Simulation summary

SevenNet-0+D3(BJ) (machine-learned potential) run on stannite-type Cu2CdSiTe4, at 2 GPa (remark: doubtful: it relaxed to a cell whose proportions differ from the given one's by over 8%) finished: volume per atom = 26 A^3/atom
LDA+U run on HfVO4 (space group Pmmn), at 8 GPa finished: max. atomic spin moment m_s = 1.095 μB
DFT-PBEsol run on L12 TiPt3, -2.4% biaxial strain in the (001) plane (remark: without LO-TO splitting) finished: highest phonon wavenumber at q = 0 (without LO–TO splitting) = 199 cm^-1
DFT-PBEsol run on Pt4SiGe3 (space group Pm, #6), +1% biaxial strain in the (100) plane, other dimensions held finished: ⟨d_NN⟩ = 2.469 Å, minimum first-shell distance around Ge = 2.487 Å, distance from Ge to its farthest first-shell neighbor = 3.014 Å
MACE-MPA-0 (machine-learned potential) run on L12 NbRu3 (space group Pm-3m, #221) finished: lowest zone-centre optic mode frequency (negative when imaginary) = 65.49 cm^-1
DFT-PBEsol run on hafnium indium nitride Hf3InN4 (space group Pm-3m, #221) finished: volume per atom = 12 A^3/atom
DFT-PBE run on LaCo2GeSi (space group I4mm, #107) finished: unit-cell parameter a = 4.017 Å, lattice parameter c = 10.34 Å, crystallographic density D_x = 7.117 g cm⁻³, ⟨d_NN⟩ = 2.477 Å, minimum first-shell distance around Ge = 2.372 Å, distance from Ge to its farthest first-shell neighbor = 2.372 Å
DFT-PBEsol run on ScSbO3 (space group R-3) finished: hole conductivity effective mass (directional harmonic mean) = 1.668 m0